Simulation summary

When Ge2HfSi (P-4m2) is calculated with PBE, the density of states within about 0.2 eV of the Fermi energy is 0.447 states/eV per atom and the mean Fermi speed is 3.132 10⁵ m/s.
When Co3Au intermetallic (Pm-3m) (+3% strain applied along the [111] axis) is calculated with optB88-vdW, the density of states within about 0.2 eV of the Fermi energy is 1.061 states/eV per atom, the mean Fermi speed is 3.329 10⁵ m/s, the spin polarization ratio near the Fermi energy is -73.83 % and the maximum local spin moment is 1.652 μ_B.
When Mg4PdZn (C2/m) (-0.5% uniaxial strain along [010]) is calculated with PBE, the density of states within about 0.2 eV of the Fermi energy is 0.283 states/eV per atom.
When N3PW (Amm2) is calculated with TPSS (remark: doubtful), the density of states within about 0.2 eV of the Fermi energy is 0.099 states/eV per atom.
We ran PBEsol on YRuB (yttrium ruthenium boride) (P-62m) (constrained to the ScRuB lattice) (remark: doubtful) and found that its density of states within about 0.2 eV of the Fermi energy is 0.691 states/eV per atom.
When orthorhombic NiGe (Pnma) is calculated with vdW-DF, the density of states within about 0.2 eV of the Fermi energy is 0.328 states/eV per atom.
When Sr2TiNbO6 (strontium titanium niobium oxide) (P4/mmm) (constrained to the Sr2HfNbO6 lattice) is calculated with PBEsol, the density of states within about 0.2 eV of the Fermi energy is 0.229 states/eV per atom.
We ran optB88-vdW on an ultrathin sheet of CrTaSe4 (chromium tantalum selenide) (-0.8% uniaxial strain along the shortest lattice vector) and found that its density of states within about 0.2 eV of the Fermi energy is 0.341 states/eV per atom, its spin polarization ratio near the Fermi energy is 4.95 % and its maximum local spin moment is 2.505 μ_B.
We ran PBE on Fe2PtNi2 intermetallic (R-3m) and found that its density of states within about 0.2 eV of the Fermi energy is 0.831 states/eV per atom, its spin polarization ratio near the Fermi energy is -58.16 % and its maximum local spin moment is 2.706 μ_B.
When RhCo2 intermetallic (C2/m) (-3% strain along the [010] axis, no transverse cell relaxation) is calculated with PBEsol, the density of states within about 0.2 eV of the Fermi energy is 1.466 states/eV per atom, the spin polarization ratio near the Fermi energy is -14.67 %, the maximum local spin moment is 1.660 μ_B and the uniaxial stress σ (positive in tension) is -14.94 GPa.
We ran LDA on Cl3Cs4Sb3 (Cm) and found that its density of states within about 0.2 eV of the Fermi energy is 1.057 states/eV per atom.
When Cd3In intermetallic (Pm-3m) is calculated with LDA, the density of states within about 0.2 eV of the Fermi energy is 0.330 states/eV per atom and the mean Fermi speed is 14.82 10⁵ m/s.